With rev-vdW-DF2//r2SCAN+rVV10, we obtain for tetrakis(dimethylamido)hafnium adsorbed on (111)-oriented TiN terminated by a full monolayer of fluorine instead of the next plane of nitrogen (simulation cell cross-section 0.93 nm²) (remark: not checked against measurements) a molecular adsorption energy (negative if bound) of -0.55 eV.

Calculations on the reaction Ru(tmm)(CO)3 → RuC7H6O3* (in which the surface's O-H bond parts; Ru(tmm)(CO)3 = tricarbonyl(trimethylenemethane)ruthenium) at a full inhibitor layer of butanethiol (bound by BuSH + OH* → C4H9S* + H2O; 5.8 per nm²) on hydroxylated hexagonal La2O3(0001) (10.0 OH/nm²) (lateral cell area 1.20 nm², under 10 Pa of gas) with transition-state theory on r2SCAN+rVV10 (remark: not checked against measurements; from a constrained structure, not a true saddle; the slab has a lower form; the surface has many forms, and lower ones may exist; with estimated vibrations) yield a Arrhenius activation energy of the reaction from the adsorbed state (250 °C) of 5.55 eV, a log10 of the prefactor of the reaction from the adsorbed state in s⁻¹ (250 °C) of 12.3, a log10 of the rate constant of the reaction from the adsorbed state in s⁻¹ (250 °C) of -41.2 and a log10 of the reaction probability per collision (250 °C) of -56.3.

With transition-state theory on optB88-vdW//r2SCAN+rVV10, we obtain for bis(cyclopentadienyl)nickel adsorbed on OH-terminated amorphous SiO2 (4.1 OH nm⁻²) (simulation cell cross-section 1.45 nm²) (remark: not checked against measurements; one patch of a glass that a learned potential made; the slab has a lower form) a Arrhenius activation energy of molecular desorption (250 °C) of 0.92 eV, a log10 of the rate constant of molecular desorption in s⁻¹ (150 °C) of 5.3, a log10 of the rate constant of molecular desorption in s⁻¹ (250 °C) of 7.4, a log10 of the rate constant of molecular desorption in s⁻¹ (350 °C) of 8.8 and a log10 of the rate constant of molecular desorption in s⁻¹ (450 °C) of 9.8.

With transition-state theory on HSE06-D3(BJ)//r2SCAN+rVV10, we obtain for the reaction [C4H9S]* + ZrCl4 → Cl* + [C4H9S]ZrCl3 at a full inhibitor layer of butanethiol (bound by BuSH + OH* → C4H9S* + H2O; 3.3 per nm²) on OH-terminated amorphous HfO2 (6.7 OH nm⁻²) (lateral cell area 1.19 nm², under 10 Pa of gas) (remark: not checked against measurements; in the adsorbed product the ligand only bridges to the surface; no saddle was found; one patch of a glass that a learned potential made; the products lie above the transition state; with estimated vibrations) a log10 of the net rate per site in s⁻¹, ignoring competing reactions (150 °C) of -3.6, a log10 of the net rate per site in s⁻¹, ignoring competing reactions (250 °C) of 1.2 and a log10 of the net rate per site in s⁻¹, ignoring competing reactions (350 °C) of 3.3.

Calculations on the reaction Ru(EtCp)2 → C14H17Ru* + H* (by C-H scission, and then H2O leaves to the gas; Ru(EtCp)2 = bis(ethylcyclopentadienyl)ruthenium) at a full inhibitor layer of 3-hexyne (bound by hexyne + H* → C6H11*; 2.8 per nm²) on Cu2O(100) surface bearing 5.6 bridging OH groups per nm², representing the native oxide of copper (lateral cell area 1.43 nm², under 10 Pa of gas) with transition-state theory on optB88-vdW//r2SCAN+rVV10 (remark: not checked against measurements; from a constrained structure, not a true saddle; the highest top is that of the by-product's leaving; with estimated vibrations) yield a Arrhenius activation energy of the reaction from the adsorbed state (250 °C) of 2.35 eV, a log10 of the rate constant of the reaction from the adsorbed state in s⁻¹ (250 °C) of -8.6 and a log10 of the reaction probability per collision (250 °C) of -18.9.

Calculations on the reaction MoCl5 → MoCl4* + Cl* on Cu(100) (clean surface) (simulation cell cross-section 1.01 nm²) with optB88-vdW//r2SCAN+rVV10 (remark: not checked against measurements) yield a reaction energy (from the separated reactants to the adsorbed products) of -3.47 eV.

Calculations on the reaction MoCl5 → MoCl4* + Cl* at a full inhibitor layer of pinacolborane (bound by HBpin → BC6H12O2* + ½ H2; 2.6 per nm²) on Mo(110) (clean surface) (lateral cell area 1.54 nm², under 10 Pa of gas) with transition-state theory on rev-vdW-DF2//r2SCAN+rVV10 (remark: not checked against measurements; each molecule is taken to wait as the bound ion; from a constrained structure, not a true saddle; the top may be a constrained point on the way into the layer; with estimated vibrations) yield a log10 of the reaction probability per collision (400 °C) of -5.6.

With r2SCAN+rVV10, we obtain for the reaction Ru(tmm)(CO)3 → Ru(tmm)(CO)2* + CO* (Ru(tmm)(CO)3 = tricarbonyl(trimethylenemethane)ruthenium) at a full inhibitor layer of benzenethiol (bound by PhSH → C6H5S* + ½ H2; 1.9 per nm²), less one molecule per cell, on bare Ru(0001) (1.57 nm² cell) (remark: an unconfirmed saddle; the inhibitors move aside, over an unknown barrier) a Bader charge of the reacting C atom at the transition state of 0.43 e.

Calculations on the reaction O-H* + Ru(PhEt)(Et-chd) → O-Ru(PhEt)(Et-chd·H)* (Ru(PhEt)(Et-chd) = (1-ethyl-1,4-cyclohexadiene)(ethylbenzene)ruthenium) on wurtzite CoO(0001) with 5.7 bridging OH per nm² (a model of native cobalt oxide) (simulation cell cross-section 1.40 nm²) with r2SCAN+rVV10 yield a length of the new H-C bond in the product of 1.10 Å and a length of the new Ru-O bond in the product of 2.11 Å.

With r2SCAN+rVV10, we obtain for the reaction Ru(EtCp)2 → Ru(EtCp)* + EtCp* (Ru(EtCp)2 = bis(ethylcyclopentadienyl)ruthenium) on Ta(110) (clean surface) (simulation cell cross-section 1.23 nm²) (remark: not checked against measurements) a reaction energy (from the separated reactants to the adsorbed products) of -5.47 eV.

Calculations on the reaction Ru(tmm)(CO)3 → C7H5O3Ru* + H* (by C-H scission; Ru(tmm)(CO)3 = tricarbonyl(trimethylenemethane)ruthenium) at a full inhibitor layer of 3-hexyne (bound by hexyne → C6H9* + ½ H2; 3.0 per nm²) on Pt(111) (clean surface) (simulation cell cross-section 1.67 nm²) with r2SCAN+rVV10 (remark: an unconfirmed saddle) yield a reacting C-H distance at the transition state of 1.63 Å, a reacting H-Pt distance at the transition state of 1.58 Å and a reacting C-Pt distance at the transition state of 2.15 Å.

With transition-state theory on r2SCAN+rVV10, we obtain for the reaction HfCp(OMe)3 → C8H13HfO3* + H* (by C-H scission; HfCp(OMe)3 = (cyclopentadienyl)trimethoxohafnium) at a full inhibitor layer of aniline (bound by aniline → C6H6N* + ½ H2; 2.7 per nm²) on W(110) (clean surface) (lateral cell area 1.48 nm², under 10 Pa of gas) (remark: not checked against measurements; assumes that the H is carried off; with estimated vibrations) a log10 of the net rate per site in s⁻¹, ignoring competing reactions (150 °C) of -7.4, a log10 of the net rate per site in s⁻¹, ignoring competing reactions (250 °C) of -7.4 and a log10 of the net rate per site in s⁻¹, ignoring competing reactions (350 °C) of -7.4.

Calculations on the reaction MoH(MeCp)(CO)(NO)* + H2 → MoH2(CO)(NO)* + MeCpH on Si(100)-(2×1), with one H on each dimer atom, carrying the product of Mo(MeCp)(CO)2(NO) → Mo(MeCp)(CO)(NO)* + CO (lateral cell area 1.18 nm², under 10 Pa of gas) with transition-state theory on rev-vdW-DF2//r2SCAN+rVV10 (remark: not checked against measurements; other bonds change too) yield a Arrhenius activation energy of desorption of the gaseous product (250 °C) of 1.70 eV and a log10 of the rate constant of desorption of the gaseous product in s⁻¹ (250 °C) of 1.7.

Calculations on MoO2Cl2 adsorbed on a full inhibitor layer of butanethiol (bound by BuSH → C4H9S* + ½ H2; 7.0 per nm²) on Rh(111) (clean surface) (lateral cell area 0.99 nm², under 10 Pa of gas) with transition-state theory on rev-vdW-DF2//r2SCAN+rVV10 (remark: not checked against measurements; its electronic state is in doubt; r2SCAN+rVV10's magnetism here may be an artefact; with estimated vibrations) yield a log10 of the equilibrium fractional coverage by the intact molecule, ignoring reactions (400 °C) of -10.2.

Calculations on the reaction O-H* + Ru(C6H6)(chd) → O-Ru(chd)(C6H6·H)* (Ru(C6H6)(chd) = (benzene)(1,3-cyclohexadiene)ruthenium) on β-Si3N4(0001) with surface group densities of 6.0 nm⁻² (OH) and 6.0 nm⁻² (NH) (lateral cell area 1.50 nm², under 10 Pa of gas) with transition-state theory on rev-vdW-DF2//r2SCAN+rVV10 (remark: this method missed its lab check on sticking probabilities; a lower path may exist; the slab has a lower form; with estimated vibrations) yield a log10 of the rate constant of the reaction from the adsorbed state in s⁻¹ (250 °C) of -1.3.

With transition-state theory on r2SCAN+rVV10, we obtain for MoCl5 adsorbed on a full inhibitor layer of butanal (bound by butanal → C4H7O* + ½ H2; 6.1 per nm²) on Co(0001) (clean surface) (simulation cell cross-section 1.47 nm²) (remark: not checked against measurements; the adsorbed precursor is ionized, so this holds only at about one per cell; with estimated vibrations) a Arrhenius activation energy of molecular desorption (400 °C) of 1.07 eV, a log10 of the prefactor of molecular desorption in s⁻¹ (400 °C) of 16.8, a log10 of the rate constant of molecular desorption in s⁻¹ (250 °C) of 6.5, a log10 of the rate constant of molecular desorption in s⁻¹ (400 °C) of 8.8 and a log10 of the rate constant of molecular desorption in s⁻¹ (550 °C) of 10.3.

With transition-state theory on HSE06-D3(BJ)//r2SCAN+rVV10, we obtain for the reaction O-H* + MoCl5 → O-MoCl4* + HCl at a full inhibitor layer of acetic acid (bound by AcOH + OH* → C2H3O2* + H2O; 3.4 per nm²) on amorphous WO3 with 4.1 OH/nm² (model of the native oxide on W) (lateral cell area 1.46 nm², under 10 Pa of gas) (remark: not checked against measurements; an unconfirmed saddle; its electronic state is in doubt; may be too low, as electrons probably enter the slab's coarsely sampled conduction band; one patch of a glass that a learned potential made; with estimated vibrations) a Arrhenius activation energy of the reaction from the adsorbed state (400 °C) of 2.12 eV, a log10 of the rate constant of the reaction from the adsorbed state in s⁻¹ (400 °C) of -1.7 and a log10 of the reaction probability per collision (400 °C) of -11.0.

With transition-state theory on HSE06-D3(BJ)//r2SCAN+rVV10, we obtain for the reaction O-H* + Ru(dmbd)(CO)3 → O-Ru(CO)3(dmbd·H)* (Ru(dmbd)(CO)3 = tricarbonyl(2,3-dimethylbutadiene)ruthenium) on hydroxylated rutile SnO2(110), with 4.7 terminal OH and 4.7 bridging OH per nm² (lateral cell area 1.29 nm², under 10 Pa of gas) (remark: r2SCAN+rVV10 missed its lab check on sticking probabilities; other bonds change too; sensitive to the slab's thickness; the product can fall back, so it assumes a further step that takes 1 s; the saddle may be that of another motion; with estimated vibrations) a log10 of the net rate per site in s⁻¹, ignoring competing reactions (150 °C) of -11.7, a log10 of the net rate per site in s⁻¹, ignoring competing reactions (250 °C) of -12.3, a log10 of the net rate per site in s⁻¹, ignoring competing reactions (350 °C) of -12.8 and a log10 of the net rate per site in s⁻¹, ignoring competing reactions (450 °C) of -13.0.

Calculations on the reaction O-H* + Ru(C6H6)(chd) → O-Ru(C6H6)(chd·H)* (Ru(C6H6)(chd) = (benzene)(1,3-cyclohexadiene)ruthenium) on amorphous Al2O3 with 7.2 OH per nm² (1.11 nm² cell, gas at 10 Pa) with transition-state theory on HSE06-D3(BJ)//r2SCAN+rVV10 (remark: r2SCAN+rVV10 missed its lab check on sticking probabilities; a lower path may exist; includes a surface proton's move; one patch of a glass that a learned potential made; other bonds change too; the product can fall back, so it assumes a further step that takes 1 s; the slab has a lower form) yield a log10 of the net rate per site in s⁻¹, ignoring competing reactions (150 °C) of -3.9, a log10 of the net rate per site in s⁻¹, ignoring competing reactions (250 °C) of -6.1, a log10 of the net rate per site in s⁻¹, ignoring competing reactions (350 °C) of -7.6 and a log10 of the net rate per site in s⁻¹, ignoring competing reactions (450 °C) of -8.6.

Calculations on H2 adsorbed on OH-terminated amorphous Ta2O5 (4.7 OH per nm²) carrying O-Ru(C5H5)(CO)2* formed via O-H* + RuCpEt(CO)2 → O-Ru(C5H5)(CO)2* + C2H6 (lateral cell area 1.27 nm², under 10 Pa of gas) with transition-state theory on rev-vdW-DF2//r2SCAN+rVV10 (remark: not checked against measurements; one patch of a glass that a learned potential made; the slab has a lower form) yield a log10 of the equilibrium fractional coverage by the intact molecule, ignoring reactions (250 °C) of -8.0.

Calculations on the reaction Ru(dmbd)(CO)3 → Ru(dmbd)(CO)2* + CO (Ru(dmbd)(CO)3 = tricarbonyl(2,3-dimethylbutadiene)ruthenium) on 4H-SiC(0001), with one H on each top Si atom (0.98 nm² cell) with r2SCAN+rVV10 (remark: on the hexagonally stacked one of this polytype's two terraces) yield a Bader charge of the reacting Si atom at the transition state of 2.86 e, a Bader charge of the reacting H atom at the transition state of -0.69 e, a Bader charge of the reacting Ru atom at the transition state of 0.77 e and a Bader charge of the reacting C atom at the transition state of 1.15 e.

Calculations on the reaction O-H* + Ru(acac)3 → O-Ru(acac)2* + Hacac (Ru(acac)3 = tris(acetylacetonato)ruthenium) on hydroxylated m-ZrO2(-111), bridging OH coverage 4.5 nm⁻² (lateral cell area 1.33 nm², under 10 Pa of gas) with transition-state theory on HSE06-D3(BJ)//r2SCAN+rVV10 (remark: r2SCAN+rVV10 missed its lab check on sticking probabilities; a lower, reacted state exists; crowded by its periodic images) yield a Arrhenius activation energy of the reaction from the adsorbed state (250 °C) of 0.88 eV, a log10 of the rate constant of the reaction from the adsorbed state in s⁻¹ (250 °C) of 3.9, a log10 of the reverse rate constant in s⁻¹ (250 °C) of 4.9 and a log10 of the reaction probability per collision (250 °C) of -1.8.

Calculations on the reaction Ge2H6 → GeH3* + GeH3* on bare (100)-oriented Ge surface reconstructed into a p(2×2) pattern of tilted dimers (simulation cell cross-section 1.28 nm²) with optB88-vdW//r2SCAN+rVV10 (remark: not checked against measurements) yield a reaction energy (from the separated reactants to the adsorbed products) of -1.71 eV.